First-principles data

With RPBE on r²SCAN+rVV10 geometries, we obtain for the short-circuited W(110)/Pca2_1-Hf0.5Zr0.5O2(001)/W(110) heterostructure (8 cation planes thick, ordered alloy, bcc W strained to fit the film, abrupt single-domain model, polarization counted from cubic fluorite, with 1 O added for each outermost cation at its top interface) (remark: not checked against measurements) a difference in average electron barrier height of the two interfaces (polarization up minus down) of -0.50 eV and an energy asymmetry between the polar states, E(Pup) − E(P_down) of 0.04 J/m2.
With TASK on r²SCAN+rVV10 geometries, we obtain for a wurtzite Al0.67Sc0.33N(0001) capacitor with short-circuited Mo(110) electrodes (8 cation planes thick, ordered alloy with zigzag chains of the rarer cation, bcc Mo strained to fit the film, abrupt single-domain model, with 2/3 N added for each outermost cation at its top interface) (remark: not checked against measurements; an electrode reconstructed) a difference in average electron barrier height of the two interfaces (polarization up minus down) of -0.27 eV.
With PBEsol on r²SCAN+rVV10 geometries, we obtain for a shorted capacitor of polar (Pca21) Hf0.5Zr0.5O2 (111) between Ru(0001) electrodes (6 cation planes thick, ordered alloy, hcp Ru strained to fit the film, abrupt single-domain model, polarization counted from cubic fluorite, with 1/2 O removed and 1/2 N added for each outermost cation at its top interface) (remark: not checked against measurements) a difference in average electron barrier height of the two interfaces (polarization up minus down) of -0.14 eV and an energy asymmetry between the polar states, E(Pup) − E(P_down) of -0.26 J/m2.
With RPBE on r²SCAN+rVV10 geometries, we obtain for a shorted capacitor of wurtzite Al0.67Sc0.33N (0001) between Pt(111) electrodes (8 cation planes thick, ordered alloy with zigzag chains of the rarer cation, fcc Pt strained to fit the film, abrupt single-domain model, with Al in place of all the outermost cations at its top interface) (remark: not checked against measurements) a difference in average electron barrier height of the two interfaces (polarization up minus down) of -0.23 eV and an energy asymmetry between the polar states, E(Pup) − E(P_down) of 0.11 J/m2.
With LDA on r²SCAN+rVV10 geometries, we obtain for a BaTiO3(001) thin-film capacitor (polar tetragonal P4mm phase) with Ir-terminated IrAl(001) electrodes at zero bias (short circuit) (16 cation planes thick, ending in TiO2 below and BaO above, CsCl-type IrAl strained to fit the film, abrupt single-domain model) (remark: not checked against measurements; the electrode is strained by up to 6.2%; a band edge may be pinned at the Fermi level; carriers spilled into the film in r2SCAN+rVV10, so barriers and fields reflect a pinned band edge, not the interface) a difference in average electron barrier height of the two interfaces (polarization up minus down) of 0.56 eV.
Calculations on a wurtzite Al0.67Sc0.33N(0001) capacitor with short-circuited Al(111) electrodes (8 cation planes thick, ordered alloy with zigzag chains of the rarer cation, fcc Al strained to fit the film, abrupt single-domain model, with 1/3 H added for each outermost cation at its top interface) with r²SCAN+rVV10 (remark: not checked against measurements; an electrode reconstructed) yield a difference in average electron barrier height of the two interfaces (polarization up minus down) of -0.22 eV, an energy asymmetry between the polar states, E(Pup) − E(P_down) of -0.09 J/m2 and a first-order offset voltage applied to the top electrode to make Pup and P_down equally stable of 0.04 V.